First-principles data

When Si adsorbed on W(100) (Si coverage 1.2 atoms/nm², lowest-energy site) is calculated with rev-vdW-DF2, the maximum relaxation distance of any host atom is 0.41 angstrom and the lattice distortion energy of the host is 0.38 eV.
When the first-order saddle point for N diffusion into the stepped Ir(211) surface (the least strongly bound of 9.6 N/nm² adsorbed atoms (7 per cell), the others staying on the surface, on the path between its preferred site in the top 2.15 Å and its preferred site 2.15 to 4.3 Å below the surface) is calculated with rev-vdW-DF2, the maximum host displacement Δr_max due to all N atoms in the cell is 1.67 angstrom and the host-lattice strain energy per cell due to all N atoms is 6.68 eV.
We ran rev-vdW-DF2 on subsurface interstitial O under the Rh(111) surface (the most weakly bound atom of an adsorbed layer of 14.2 O atoms/nm² (8 per cell), with the others left on the surface, most stable site up to 2.15 Å deep) and found that its maximum host displacement Δr_max due to all O atoms in the cell is 0.49 angstrom and its host-lattice strain energy per cell due to all O atoms is 2.40 eV.
When the transition state for diffusion of Cl into the Ru(0001) surface (1.7 Cl atoms/nm², between its most stable site on the surface and that 2.15 to 4.3 Å deep) is calculated with rev-vdW-DF2 (remark: the saddle leads to a state with a displaced host atom), the maximum relaxation distance of any host atom is 1.08 angstrom and the lattice distortion energy of the host is 5.28 eV.
When the transition state for P diffusion into Si-terminated NbSi2(10-12) (1.0 P atoms per nm², between the lowest-energy surface and subsurface (depth ≤ 2.15 Å) sites) is calculated with rev-vdW-DF2 (remark: the saddle leads to a state with a displaced host atom), the maximum relaxation distance of any host atom is 1.19 angstrom and the lattice distortion energy of the host is 3.39 eV.
We ran rev-vdW-DF2 on O at a subsurface interstitial site of the Ni/Si-terminated NiSi(010) surface (axis convention b < a < c, θ(O) = 1.7 nm⁻², preferred site 0–2.15 Å deep) and found that its maximum relaxation distance of any host atom is 1.19 angstrom and its lattice distortion energy of the host is 2.02 eV.
When subsurface interstitial Cl under the Al-terminated θ-CuAl2(001) surface (1.4 Cl atoms/nm², most stable site 2.15 to 5 Å deep) is calculated with rev-vdW-DF2 (remark: metastable, as a structure with a displaced host atom lies lower), the maximum relaxation distance of any host atom is 0.87 angstrom and the lattice distortion energy of the host is 1.73 eV.
We ran rev-vdW-DF2 on N adsorbed on Co/Si-terminated CoSi(100) (least tightly bound of 8 adsorbed N per cell (10.3 per nm²), on its energetically most favorable site, with the others kept on the surface) (remark: metastable, as a structure with another adatom moved lies over 1 eV lower) and found that its maximum host displacement Δr_max due to all N atoms in the cell is 1.19 angstrom and its host-lattice strain energy per cell due to all N atoms is 6.77 eV.